Simulation summary

We ran LDA+U on an isolated sheet of triclinic AuH4CoO4 (space group P-1) (thickness of 2 layers) (remark: doubtful: the cells may differ in a second way, such as a distortion that only some of them made, so their differences needn't come from the stated change) and found that its calculated band gap is 0.51 eV.

When orthorhombic HfZrNbN3(010) (space group Imm2) (4.5 Å thin film) is calculated with r2SCAN, the work function is 2.56 eV.

We ran SevenNet-l3i5 (machine-learned potential) on FeCoTe2 (space group Imm2) and found that its lowest optical phonon at the zone centre (negative if imaginary) is -51.12 cm⁻¹.

We ran AM05 on tetragonal RuIrGeSi(110) (space group P4mm) (10.3 Å thin film) and found that its density of states within about 0.2 eV of the Fermi level is 0.505 states/eV per atom.

Experiment gives Al2O3 (α (corundum), R-3c) a band gap of 9.0 eV (approximate value). We ran HSE06@PBE on theta-Al2O3 (space group C2/m) and found that its calculated smallest direct gap is 6.567 eV.

When the neutral Al self-interstitial (Al_i) in AlN (simulation box of 48 atoms) is calculated with revPBE+D3(BJ), the net spin moment of the cell is 0.998 μB and the largest spin moment on one atom is 0.160 μB.

When orthorhombic SnSi7(010) (space group Cmm2) (4.8 Å thick hydrogen-passivated film) is calculated with PBEsol, the surface energy relative to the bulk and H2 molecules is 0.377 J/m².

We ran PBEsol on orthorhombic TiRuO4 (space group Cmmm) (remark: doubtful) and found that its volume is 10.4 Å³/atom.